Formula, Space group, Case, Functional, Remark, Result
ordered In1.5Al0.5O3, "Cmc21, orthorhombic", -, MACE-MPA-0 (machine-learned potential), -, E_f -2.01 eV/atom
Al3Ga3S6TeSe2, "Cm, monoclinic", -, r²SCAN, doubtful, electron band mass 0.38 m0
K2HgSiSSe3, "Cm, monoclinic", -, r2SCAN+D3(BJ), -, electron band mass 0.22 m0
1T-HfS2, P-3m1, -1% uniaxial strain along [0001], vdW-DF-C09, -, hole conductivity effective mass (directional harmonic mean) 0.578 m0; ΔE vs. the undeformed cell 0.309 meV per atom; uniaxial tensile stress (negative in compression) -0.478 GPa